{"formula": "ordered In0.5Ga0.5Se", "sg": "P-3m1", "case": "free-standing 2D crystal, 4L", "xc": "PBE+D3(BJ)", "cleavage energy [J/m²]": 0.3}